Calculated properties

r²SCAN gives chalcopyrite ZnGeP2 [I-42d] (-1% biaxial strain in the (110) plane) a lowest optical phonon at the zone centre (negative if imaginary) of 100.2 cm⁻¹, a mean electronic relative permittivity of 10.47 and a long-wavelength refractive index (mean over directions) of 3.237. Experiment gives unstrained ZnGeP2 (I-42d) a refractive index of 3.14 (at 2300 nm). Experiment gives unstrained ZnGeP2 (chalcopyrite, I-42d) an electronic permittivity of 10.07. r²SCAN predicts that Cs<sub>2</sub>N<sub>2</sub>Se [#166] has a lowest optical phonon at the zone centre (negative if imaginary) of 59.80 cm⁻¹. LDA predicts that TaPt3 [Pm-3m] has a lowest optical phonon at the zone centre (negative if imaginary) of 106.4 cm⁻¹. GGA-PBEsol predicts that BeMgGe2As4 [I-42m] has a lowest optical phonon at the zone centre (negative if imaginary) of 74.61 cm⁻¹. GGA-PBEsol predicts that cubic perovskite BaFeO<sub>3</sub> (biaxial ε<sub>∥</sub> = +2.4%, (111) plane) has a lowest optical phonon at the zone centre (negative if imaginary) of 109.4 cm⁻¹. GGA-PBEsol gives IrLaPdY [#216] a lowest optical phonon at the zone centre (negative if imaginary) of 56.09 cm⁻¹, an electron-phonon coupling constant λ of 0.596 and an electrons' mean free path at 300 K of 5.378 nm. GGA-PBEsol gives B<sub>4</sub>Ga<sub>3</sub>P<sub>7</sub> [#119] (at 6 GPa) a lowest optical phonon at the zone centre (negative if imaginary) of 78.95 cm⁻¹. r²SCAN predicts that MgPbSe<sub>2</sub>Te<sub>2</sub>Zn<sub>2</sub> [#8] (constrained to the PbZn<sub>2</sub>CdSe<sub>2</sub>Te<sub>2</sub> lattice) (remark: doubtful: this method may have relaxed the cell to another structure than the given one) has a lowest optical phonon at the zone centre (negative if imaginary) of 32.37 cm⁻¹. GGA-PBEsol gives ordered Zn<sub>0.5</sub>Cd<sub>0.5</sub>P<sub>2</sub> [#7] (+3% shear, axes [010] and [001]) a lowest optical phonon at the zone centre (negative if imaginary) of 65.70 cm⁻¹, a mean electronic relative permittivity of 10.30 and a long-wavelength refractive index (mean over directions) of 3.209. GGA-PBEsol predicts that AuIO<sub>2</sub>Sr<sub>2</sub> [#166] has a lowest optical phonon at the zone centre (negative if imaginary) of 51.46 cm⁻¹, a mean electronic relative permittivity of 4.309, a long-wavelength refractive index (mean over directions) of 2.076 and a birefringence (extraordinary less ordinary index) of 0.019. r²SCAN gives Al<sub>3</sub>As<sub>3</sub>InSb [#6] (constrained to the InGa<sub>3</sub>SbAs<sub>3</sub> lattice) a lowest optical phonon at the zone centre (negative if imaginary) of 50.76 cm⁻¹. GGA-PBEsol gives Al<sub>3</sub>CoGa<sub>2</sub>Sc<sub>3</sub> [#189] a lowest optical phonon at the zone centre (negative if imaginary) of 154.7 cm⁻¹, a resistivity from phonons at 300 K (in the basal plane) of 35.78 μΩ cm, a resistivity from phonons at 300 K (along c) of 24.70 μΩ cm, an electron-phonon coupling constant λ of 0.297 and an electrons' mean free path at 300 K of 7.975 nm.